First-principles data

With HSE06@PBE, we obtain for a (010) slab of LiC [Immm] (12.1 Å film) an ionization potential of 7.18 eV.